Calculations on the Au-Cd compound AuCd3 in P6_3cm (element: Au) with PBEsol, harmonic yield a lowest zone-centre optic phonon wavenumber calculated with PBEsol (negative when imaginary) of -13 cm⁻¹, a highest zone-centre vibrational frequency in PBEsol neglecting LO–TO splitting of 162 cm⁻¹, a lowest phonon frequency at cell-doubling q-points (PBEsol, negative if imaginary) of -8 cm⁻¹, a most negative phonon frequency (PBEsol, 0 if no imaginary modes) of -13 cm⁻¹ and a maximum phonon frequency (PBEsol) of 165 cm⁻¹. Calculations on Ca5ZnO6 in C2/m (element: Zn) with PBEsol, harmonic yield a lowest zone-centre optic phonon wavenumber calculated with PBEsol (negative when imaginary) of 48 cm⁻¹, a highest zone-centre vibrational frequency in PBEsol neglecting LO–TO splitting of 486 cm⁻¹, a lowest phonon frequency at cell-doubling q-points (PBEsol, negative if imaginary) of 32 cm⁻¹, a most negative phonon frequency (PBEsol, 0 if no imaginary modes) of 0 cm⁻¹, a maximum phonon frequency (PBEsol) of 559 cm⁻¹ and a ⟨ωph⟩ from PBEsol of 278 cm⁻¹. Calculations on ilmenite-type CuVO3 in R-3 with PBEsol, harmonic yield a lowest zone-centre optic phonon wavenumber calculated with PBEsol (negative when imaginary) of 123 cm⁻¹, a highest zone-centre vibrational frequency in PBEsol neglecting LO–TO splitting of 693 cm⁻¹, a lowest phonon frequency at cell-doubling q-points (PBEsol, negative if imaginary) of 51 cm⁻¹, a most negative phonon frequency (PBEsol, 0 if no imaginary modes) of 0 cm⁻¹, a maximum phonon frequency (PBEsol) of 716 cm⁻¹ and a ⟨ωph⟩ from PBEsol of 347 cm⁻¹. Calculations on Ho3Fe4Ge4 in Immm with PBEsol, harmonic yield a lowest zone-centre optic phonon wavenumber calculated with PBEsol (negative when imaginary) of 30 cm⁻¹, a highest zone-centre vibrational frequency in PBEsol neglecting LO–TO splitting of 279 cm⁻¹, a lowest phonon frequency at cell-doubling q-points (PBEsol, negative if imaginary) of 26 cm⁻¹, a most negative phonon frequency (PBEsol, 0 if no imaginary modes) of 0 cm⁻¹, a maximum phonon frequency (PBEsol) of 301 cm⁻¹ and a ⟨ωph⟩ from PBEsol of 163 cm⁻¹.